Computed values

According to HSE, BaCa3Rh6Cu2 in #160 has a V/N of 18.0 Å³ per atom.
According to SCAN+rVV10, Cr3Pd in Pm-3n has a V/N of 12.0 Å³ per atom.
At the PET-MAD-S 1.6 (machine-learned potential) level, HgBe4SSe4 in #160 shows a V/N of 18.7 Å³ per atom.
At the PET-OMAD-S (machine-learned potential) level, W2IrRh3Al2 in #63 shows a V/N of 13.9 Å³ per atom.